Simulation summary

crystal  system  functional  remark  binding energy of occupied level 11, counted from the highest, with levels of like energy grouped [eV]  binding energy of occupied level 12, counted from the highest, with levels of like energy grouped [eV]  binding energy of occupied level 13, counted from the highest, with levels of like energy grouped [eV]  binding energy of occupied level 14, counted from the highest, with levels of like energy grouped [eV]
gaseous GeMe3(OMe)  name: methoxytrimethylgermane  G0W0@ωB97X-D3(BJ)//ωB97X-D3(BJ)  not checked against measurements  21.7  22.2  23.1  30.1